{"compound": "orthorhombic Ga₃AlP₃Sb", "space_group": "Amm2, No. 38", "method": "DFT (PBE)", "remark": "without LO-TO splitting", "top optical phonon [cm⁻¹]": 428}